Computed values

- CuSn2As3 in Cc: r2SCAN+rVV10 ΔE for the lowest-energy site swap of two unlike atoms 0.81 eV
- Na2IrN in Immm, elements: metals: r2SCAN ΔE for the lowest-energy site swap of two unlike atoms 3.37 eV
- KCuZrSe3 in Cmcm, elements: metals: PBEsol ΔE for the lowest-energy site swap of two unlike atoms 1.91 eV
- Sc6GeTe5 in C2/m: r2SCAN ΔE for the lowest-energy site swap of two unlike atoms 0.48 eV
- Lu3TaO7 in P-1: r2SCAN ΔE for the lowest-energy site swap of two unlike atoms 0.27 eV
- InTe2Se in P21/m: r2SCAN+rVV10 ΔE for the lowest-energy site swap of two unlike atoms 0.88 eV
- MgMoN2 in P63/mmc, elements: metals: r2SCAN+rVV10 ΔE for the lowest-energy site swap of two unlike atoms 5.79 eV
- SrMg2Ir in Cmcm: r2SCAN ΔE for the lowest-energy site swap of two unlike atoms 1.37 eV
- ScFeP in Pnma, elements: metals: r2SCAN ΔE for the lowest-energy site swap of two unlike atoms 2.65 eV
- In3SbS2 in Pmn21: r2SCAN+rVV10 ΔE for the lowest-energy site swap of two unlike atoms 0.92 eV
- BaCo2Si2 in I4/mmm, elements: metals: r2SCAN ΔE for the lowest-energy site swap of two unlike atoms 3.17 eV
- RaHfS3 in Pnma: r2SCAN+rVV10 ΔE for the lowest-energy site swap of two unlike atoms 4.14 eV
- C49 ZrSi2, elements: metals: r2SCAN ΔE for the lowest-energy site swap of two unlike atoms 3.82 eV
- AsTeSe2 in P1: r2SCAN+rVV10 ΔE for the lowest-energy site swap of two unlike atoms 0.94 eV
- Fe5CoGa2 in Pbam: r2SCAN ΔE for the lowest-energy site swap of two unlike atoms 0.06 eV
- Ti3Tc2Cd in P4/mmm: r2SCAN ΔE for the lowest-energy site swap of two unlike atoms 1.18 eV